Calculated properties

diamond cubic Si (Fd$\bar{3}$m), nitrogen–zinc complex (N$_\text{Si}$–Zn$_\text{Si}$), M$_{tot}$ = 1 μ_B at q = 0, M$_{tot}$ = 0 μ_B at q = -1 | DD-r²SCAN (remark: from an extrapolated curve; such values missed their lab check) | lattice relaxation energy in charge state 0, starting from the relaxed structure of charge state -1: 0.10 eV | electron–phonon coupling strength (Huang–Rhys factor) in charge state 0, from the geometry of charge state -1: 9.5
alpha-Al2O3 (R-3c), Ge on Al's site next to a vacancy of O, net spin 1 μB at charge -2 and 0 μB at charge -3 | DD-r²SCAN (remark: the same atoms are lower as another defect; a lower electronic state was found; such values missed their lab check) | lattice relaxation energy in charge state -2, starting from the relaxed structure of charge state -3: 1.38 eV | electron–phonon coupling strength (Huang–Rhys factor) in charge state -2, from the geometry of charge state -3: 30 | ħω_eff, charge state q = -2, along the -2/-3 configuration coordinate: 37 meV | lattice relaxation energy in charge state -3, starting from the relaxed structure of charge state -2: 1.46 eV | electron–phonon coupling strength (Huang–Rhys factor) in charge state -3, from the geometry of charge state -2: 33 | ħω_eff, charge state q = -3, along the -2/-3 configuration coordinate: 36 meV
β-Ga2O3 (C2/m), Os on Ga's site, on the Ga site with 6 O neighbours at a mean 2.00 Å, net spin 3 μB at charge +2 and 2 μB at charge +1 | DFT-HSE06 (remark: such values missed their lab check) | lattice relaxation energy in charge state +2, starting from the relaxed structure of charge state +1: 0.86 eV | electron–phonon coupling strength (Huang–Rhys factor) in charge state +2, from the geometry of charge state +1: 16 | ħω_eff, charge state q = +2, along the +2/+1 configuration coordinate: 46 meV | lattice relaxation energy in charge state +1, starting from the relaxed structure of charge state +2: 0.88 eV | electron–phonon coupling strength (Huang–Rhys factor) in charge state +1, from the geometry of charge state +2: 16 | ħω_eff, charge state q = +1, along the +2/+1 configuration coordinate: 47 meV
4H-SiC (P6$_{3}$mc), phosphorus–carbon complex (P$_\text{C}$–C$_\text{i}$), hexagonal C site, spin moment 0 μB in charge state +3 and 1 μB in charge state +2, metastable in charge state +2 | HISS (remark: it has rearranged away from the named sites; the pair isn't bound at some charges; such values missed their lab check) | lattice relaxation energy in charge state +3, starting from the relaxed structure of charge state +2: 0.90 eV | electron–phonon coupling strength (Huang–Rhys factor) in charge state +3, from the geometry of charge state +2: 15 | ħω_eff, charge state q = +3, along the +3/+2 configuration coordinate: 57 meV | lattice relaxation energy in charge state +2, starting from the relaxed structure of charge state +3: 0.68 eV | electron–phonon coupling strength (Huang–Rhys factor) in charge state +2, from the geometry of charge state +3: 12 | ħω_eff, charge state q = +2, along the +3/+2 configuration coordinate: 54 meV